We ran revPBE+D3(BJ) on α-NaOH (Cmcm) (remark: doubtful) and found that its mh* (harmonic average over directions) is 1.546 m_0.
We ran DFT-PBEsol on PbSnBa2O6 (#87) and found that its mh* (harmonic average over directions) is 1.401 m_0.
We ran BLYP on RbTcO4 (rubidium pertechnetate) (#88) (at 3 GPa) (remark: doubtful) and found that its mh* (harmonic average over directions) is 4.259 m_0.
We ran DFT (LDA) on ZnCs4Cl6 (#229) and found that its mh* (harmonic average over directions) is 2.485 m_0.
We ran DFT-r2SCAN on AgLiCl2 (#166) (-1% uniaxial strain along [0001]) and found that its mh* (harmonic average over directions) is 1.077 m_0, its energy difference ΔE with respect to the unstrained lattice is 0.232 meV/atom and its uniaxial tensile stress (negative in compression) is -0.383 GPa.
We ran DFT-PBEsol on Al2Ga2InP5 (#160) (+3% biaxial strain in the (11-20) plane) and found that its mh* (harmonic average over directions) is 0.280 m_0, its energy difference ΔE with respect to the unstrained lattice is 19.25 meV/atom and its average in-plane stress (σxx + σyy)/2 (tensile > 0) is 4.752 GPa.
When ZnCdS2 (#156) (+4.5% biaxial strain in the (11-20) plane) is calculated with DFT-PBEsol, the mh* (harmonic average over directions) is 0.386 m_0, the energy difference ΔE with respect to the unstrained lattice is 29.46 meV/atom and the average in-plane stress (σxx + σyy)/2 (tensile > 0) is 4.897 GPa.
When NbTaO5 (#6) (+3% uniaxial strain along [001]) is calculated with DFT-PBE, the mh* (harmonic average over directions) is 2.038 m_0, the energy difference ΔE with respect to the unstrained lattice is 3.109 meV/atom and the uniaxial tensile stress (negative in compression) is 2.953 GPa.
We ran DFT-PBEsol on orthorhombic lanthanum orthotantalate (+1.5% shear strain between [100] and [010]) (remark: doubtful) and found that its mh* (harmonic average over directions) is 2.344 m_0.
We ran r2SCAN+SOC on Be3HgS2Se2 (#25) (+2% biaxial strain in the (010) plane, other dimensions held) (remark: doubtful) and found that its mh* (harmonic average over directions) is 0.691 m_0.
We ran DFT-PBE on spinel trisilicon tetranitride (+2.4% biaxial strain in the (001) plane) and found that its mh* (harmonic average over directions) is 0.772 m_0.
We ran DFT-PBEsol on HfS2 (hafnium disulphide) (#227) and found that its mh* (harmonic average over directions) is 0.385 m_0, its Hill-averaged shear modulus GH is 31.45 GPa, its Young's modulus E in the Hill approximation is 76.86 GPa, its c11 is 75.74 GPa and its c12 is 31.19 GPa.
We ran DFT-PBEsol on TiHfSr2O6 (#87) (remark: doubtful) and found that its mh* (harmonic average over directions) is 2.024 m_0.
When TaSbV2O10 (#6) is calculated with DFT-PBE (remark: doubtful), the mh* (harmonic average over directions) is 2.655 m_0.
We ran DFT-PBEsol on GaInCu2O4 (#44) (remark: doubtful) and found that its mh* (harmonic average over directions) is 2.884 m_0.
When CuLi2I3 (#164) is calculated with DFT-PBE, the mh* (harmonic average over directions) is 0.951 m_0.
We ran MS2 on H4CoO2BrCl (#8) (remark: doubtful) and found that its mh* (harmonic average over directions) is 1.830 m_0.
We ran DFT (LDA) on w-boron nitride (#186) and found that its mh* (harmonic average over directions) is 0.701 m_0.
When MoW3O12 (#38) is calculated with DFT-r2SCAN (remark: doubtful), the mh* (harmonic average over directions) is 1.605 m_0.
When BiNbO4 (bismuth orthoniobate) (#31) is calculated with DFT-PBE, the mh* (harmonic average over directions) is 1.371 m_0.
We ran DFT-r2SCAN on AlGaP2 (#31) and found that its mh* (harmonic average over directions) is 0.294 m_0.
When an ultrathin sheet of Bi2S3 (bismuth trisulfide) (+3% uniaxial strain along a shortest lattice vector) is calculated with PBE+D3 (remark: doubtful), the mh* (harmonic average over directions) is 0.866 m_0.
We ran optB88-vdW on Al2GaInO6 (#146) (-3% uniaxial strain along [11-20]) and found that its mh* (harmonic average over directions) is 2.690 m_0.
When Na3F2Cl (#15) is calculated with DFT-r2SCAN (remark: doubtful), the mh* (harmonic average over directions) is 2.801 m_0.